- FrCu3TiS4 (P21/m): r2SCAN average atomic basin volume of francium from Bader analysis 43.3 Å³, average atomic basin volume of copper from Bader analysis 13.1 Å³, average atomic basin volume of titanium from Bader analysis 9.8 Å³, average atomic basin volume of sulfur from Bader analysis 28.7 Å³
- double perovskite Cs2AgInF6 (Fm-3m): r2SCAN average atomic basin volume of cesium from Bader analysis 32.9 Å³, average atomic basin volume of silver from Bader analysis 18.9 Å³, average atomic basin volume of indium from Bader analysis 11.0 Å³, average atomic basin volume of fluorine from Bader analysis 15.0 Å³
- Ba1 O12 Ru3 (R3c): r2SCAN average atomic basin volume of barium from Bader analysis 24.0 Å³, average atomic basin volume of ruthenium from Bader analysis 12.1 Å³, average atomic basin volume of oxygen from Bader analysis 18.8 Å³
- CdGe2O5 (P-1): r2SCAN average atomic basin volume of cadmium from Bader analysis 14.0 Å³, average atomic basin volume of germanium from Bader analysis 6.8 Å³, average atomic basin volume of oxygen from Bader analysis 12.5 Å³
- Ca8Rh2Ga (Cm): r2SCAN average atomic basin volume of calcium from Bader analysis 18.9 Å³, average atomic basin volume of rhodium from Bader analysis 57.0 Å³, average atomic basin volume of gallium from Bader analysis 61.9 Å³
- Br8 Cs1 V2 (P-1): r²SCAN+U+rVV10 average atomic basin volume of cesium from Bader analysis 39.0 Å³, average atomic basin volume of vanadium from Bader analysis 11.3 Å³, average atomic basin volume of bromine from Bader analysis 38.7 Å³
- Y3Zn2Ga7 (Cmmm): r2SCAN average atomic basin volume of yttrium from Bader analysis 16.4 Å³, average atomic basin volume of zinc from Bader analysis 17.6 Å³, average atomic basin volume of gallium from Bader analysis 20.8 Å³
- Na2 O12 P4 Sr1 (P4/nbm): r2SCAN average atomic basin volume of sodium from Bader analysis 8.5 Å³, average atomic basin volume of strontium from Bader analysis 16.3 Å³, average atomic basin volume of phosphorus from Bader analysis 2.9 Å³, average atomic basin volume of oxygen from Bader analysis 16.2 Å³
- C3 Sn1 Zr4 (P63/mmc): r2SCAN average atomic basin volume of zirconium from Bader analysis 12.8 Å³, average atomic basin volume of tin from Bader analysis 28.9 Å³, average atomic basin volume of carbon from Bader analysis 14.8 Å³
- Cu1 Ge1 In1 S4 (I-4): r2SCAN average atomic basin volume of copper from Bader analysis 14.2 Å³, average atomic basin volume of indium from Bader analysis 18.8 Å³, average atomic basin volume of germanium from Bader analysis 13.0 Å³, average atomic basin volume of sulfur from Bader analysis 27.7 Å³
- Au1 Ni2 Pt1 (P4/mmm): r2SCAN average atomic basin volume of nickel from Bader analysis 10.3 Å³, average atomic basin volume of platinum from Bader analysis 16.5 Å³, average atomic basin volume of gold from Bader analysis 17.2 Å³
- Al1 N3 Sc4 (P63/mmc): r2SCAN average atomic basin volume of scandium from Bader analysis 9.7 Å³, average atomic basin volume of aluminum from Bader analysis 28.4 Å³, average atomic basin volume of nitrogen from Bader analysis 14.2 Å³
- Ba1 Cl8 Ge2 Mn1 (P-1): r²SCAN+U+rVV10 average atomic basin volume of barium from Bader analysis 27.7 Å³, average atomic basin volume of manganese from Bader analysis 11.4 Å³, average atomic basin volume of germanium from Bader analysis 19.7 Å³, average atomic basin volume of chlorine from Bader analysis 30.0 Å³
- As4 Ba1 K5 Zr1 (Cc): r²SCAN+rVV10 average atomic basin volume of potassium from Bader analysis 24.4 Å³, average atomic basin volume of barium from Bader analysis 31.2 Å³, average atomic basin volume of zirconium from Bader analysis 17.2 Å³, average atomic basin volume of arsenic from Bader analysis 51.3 Å³
- Cl9 In2 Ta3 (C2/m): r²SCAN+rVV10 average atomic basin volume of indium from Bader analysis 30.4 Å³, average atomic basin volume of tantalum from Bader analysis 13.7 Å³, average atomic basin volume of chlorine from Bader analysis 26.7 Å³
- YGaSn2 (P4/mmm): r2SCAN average atomic basin volume of yttrium from Bader analysis 16.6 Å³, average atomic basin volume of gallium from Bader analysis 22.7 Å³, average atomic basin volume of tin from Bader analysis 27.9 Å³
- Fe1 La2 Mg4 Rh1 (Amm2): r2SCAN average atomic basin volume of lanthanum from Bader analysis 27.2 Å³, average atomic basin volume of magnesium from Bader analysis 12.4 Å³, average atomic basin volume of iron from Bader analysis 40.9 Å³, average atomic basin volume of rhodium from Bader analysis 42.5 Å³
- rhombohedral CrCl3 (R-3): r²SCAN+U+rVV10 average atomic basin volume of chromium from Bader analysis 9.0 Å³, average atomic basin volume of chlorine from Bader analysis 26.6 Å³
- H3 Ir1 Lu1 (Cmcm): r2SCAN average atomic basin volume of lutetium from Bader analysis 12.7 Å³, average atomic basin volume of iridium from Bader analysis 20.1 Å³, average atomic basin volume of hydrogen from Bader analysis 5.0 Å³
- Al1 Os2 Sc3 (P4/mmm): r2SCAN average atomic basin volume of scandium from Bader analysis 10.3 Å³, average atomic basin volume of osmium from Bader analysis 25.4 Å³, average atomic basin volume of aluminum from Bader analysis 23.2 Å³
- CaUO4 (R-3m): r2SCAN average atomic basin volume of calcium from Bader analysis 11.4 Å³, average atomic basin volume of uranium from Bader analysis 13.6 Å³, average atomic basin volume of oxygen from Bader analysis 12.8 Å³
- Ca2La3Sn3 (P63/mcm): r2SCAN average atomic basin volume of calcium from Bader analysis 15.9 Å³, average atomic basin volume of lanthanum from Bader analysis 30.0 Å³, average atomic basin volume of tin from Bader analysis 48.8 Å³
- Ca8 Ga2 In1 (C2/m): r2SCAN average atomic basin volume of calcium from Bader analysis 19.1 Å³, average atomic basin volume of indium from Bader analysis 73.0 Å³, average atomic basin volume of gallium from Bader analysis 61.5 Å³
- Cu8 Ge3 (C2/m): r2SCAN average atomic basin volume of copper from Bader analysis 11.6 Å³, average atomic basin volume of germanium from Bader analysis 15.1 Å³